{"compound": "MoTlCl₄", "space_group": "#12", "method": "constrained RPA (on PBEsol's bands without spin)", "Hubbard parameter U of the frontier d bands in the constrained random-phase approximation [eV]": 2.7, "Hund's exchange JH of the frontier d bands from constrained RPA [eV]": 0.27, "U/W for the frontier d manifold in the constrained random-phase approximation": 1.86, "ratio of the intersite electron-transfer energy cost to the hopping-induced orbital broadening": 1.84}
{"compound": "NiIBr", "space_group": "#62", "method": "constrained RPA (on PBEsol's bands without spin)", "Hubbard parameter U of the frontier d bands in the constrained random-phase approximation [eV]": 1.4, "Hund's exchange JH of the frontier d bands from constrained RPA [eV]": 0.26, "U/W for the frontier d manifold in the constrained random-phase approximation": 1.23, "ratio of the intersite electron-transfer energy cost to the hopping-induced orbital broadening": 1.34}
{"compound": "CrLi₄F₇", "space_group": "#216", "method": "constrained RPA (on PBEsol's bands without spin)", "Hubbard parameter U of the frontier d bands in the constrained random-phase approximation [eV]": 7.3, "Hund's exchange JH of the frontier d bands from constrained RPA [eV]": 0.52, "U/W for the frontier d manifold in the constrained random-phase approximation": 67.36, "ratio of the intersite electron-transfer energy cost to the hopping-induced orbital broadening": 73.90}
{"compound": "TiCl₃", "space_group": "#15", "system": "bands: r2scan", "method": "constrained RPA (on r2SCAN's bands without spin)", "Hubbard parameter U of the frontier d bands in the constrained random-phase approximation [eV]": 3.3, "Hund's exchange JH of the frontier d bands from constrained RPA [eV]": 0.38, "U/W for the frontier d manifold in the constrained random-phase approximation": 3.07, "ratio of the intersite electron-transfer energy cost to the hopping-induced orbital broadening": 2.34}